formula & case & theory & remark & result \\
\hline
the gas-phase ligand exchange CrO2Cl2 + AlH3 → CrH(O)2Cl + AlH2Cl & - & r2SCAN-D4//ωB97X-D3(BJ) & not checked against measurements; a species has a lower, rearranged form & reaction enthalpy at 298 K -57.4 kJ/mol \\
amorphous HfO2 with 6.7 OH per nm² & reaction Hthd → thd* + H* (by O-H scission; Hthd = 2,2,6,6-tetramethyl-3,5-heptanedione (enol)), 2.39 nm² cell & HSE06-D3(BJ)//r2SCAN+rVV10 & r2SCAN+rVV10 missed its lab check on barriers; a lower path may exist; an unconfirmed saddle; one patch of a glass that a learned potential made; other bonds change too & activation barrier (from the adsorbed state) 0.01 eV; transition-state energy (relative to the separated reactants) -1.76 eV \\
fluorine at the symmetric [$\bar{1}$11] tilt boundary Σ13 (431) of bcc molybdenum & solute coverage 0.99 atoms/nm² & RPBE & the same calculation in r2SCAN missed its lab check & segregation energy from its most stable site in bulk Mo (negative if bound) (most stable site) -2.11 eV \\
gas-phase dissociative electron attachment e⁻ + EtPO3H2 → CH2P(O)(OH)2 + CH3⁻ & parent molecule: ethylphosphonic acid & CCSD(T)//ωB97X-D3(BJ) & not checked against measurements & thermochemical threshold energy at 0 K 3.78 eV \\
gaseous Mo(NEtMe)6 & - & PBE0-D3(BJ) & - & dipole moment 0.08 D; HOMO energy -5.40 eV; calculated HOMO-LUMO gap 3.70 eV; zero-point energy 1753.8 kJ/mol; standard entropy at 298 K 851 J/(mol K); harmonic wavenumber of the strongest infrared band 2963 cm-1 \\
H$_{2}$O on Ni-terminated delta-Ni$_{2}$Si(100) (axes b < a < c) & - & detailed balance with unit sticking on rev-vdW-DF2 & this method missed its lab check on binding energies & log10 of the desorption rate constant in s⁻¹ (200 °C) 8.5; log10 of the desorption rate constant in s⁻¹ (300 °C) 9.5; log10 of the desorption rate constant in s⁻¹ (400 °C) 10.2 \\
α-quartz SiO2(0001) with 9.7 geminal silanols per nm² & etch step (*O)2SiF2 + H2S(g) → (*O)SiF2(SH) + *OH (H2S breaking the Si-O back bond), 1.44 nm² cell & r2SCAN+rVV10 & charges from the smooth valence density & Bader charge of the reacting O atom at the transition state -1.52 e; Bader charge of the reacting Si atom at the transition state 3.17 e; Bader charge of the reacting S atom at the transition state -0.41 e; Bader charge of the reacting H atom at the transition state 0.41 e \\
Al(C$_{2}$H$_{5}$)Cl$_{2}$/RhAl(110) with mixed Al/Rh termination & - & rev-vdW-DF2 & - & shortest bond from adsorbate Al to surface Rh 2.43 Å; shortest bond from adsorbate Al to surface Al 2.96 Å; shortest bond from adsorbate Cl to surface Rh 2.58 Å; shortest bond from adsorbate Cl to surface Al 2.46 Å; Al-C bond length within the adsorbate 1.97 Å; C-C bond length within the adsorbate 1.53 Å \\